Calculations on an In atom (bonded to 6 O; 3.94 Å from the defect) at an O vacancy (charge +2; the missing O was bonded to 2 Ga and 1 Zn; nearest metals Ga at 2.1 Å, Ga at 2.7 Å, Zn at 2.7 Å, Ga at 3.4 Å and Zn at 3.9 Å) in amorphous phase of InGaZnO4 (270 K/ps quench) with r2SCAN meta-GGA (remark: not checked against measurements; a learned potential made the glass; without the cell's charged background, about 0.2 eV higher per unit of positive charge; with the core hole its sign may differ) yield an initial-state In 1s binding-energy shift (relative to its element's mean in the defect-free film) of 0.12 eV and an initial-state In 1s binding-energy shift (relative to the same atom without the defect) of 0.13 eV.